crystal & case & method & remark & energetically favored charge state with the Fermi level at the top of the valence band of amorphous InGaZn4O7 [e] & thermodynamically stable charge state for EF at the a-InGaZn4O7 CBM [e] \\
\hline
indium on the aluminum site near the interface of a-Al2O3 on a-InGaZn4O7 & d = 0.9 Å from interface 1 into a-Al2O3, local coordination 4 × O & HISS & one site in one model; shallow levels aren't counted & 1 & 0.00 \\
O_i point defect near the interface of a-HfO2 on a-InGaZn4O7 & d = 1.2 Å from interface 1 into a-HfO2, bonding: 2 O (q = +2), 2 Hf + 1 Zn (q = -2) & HSE06 & one site in one model; shallow levels aren't counted; includes a wider rearrangement of the stack; the defect moves or rebonds away from this site; its depth differs with its charge & 2 & -2 \\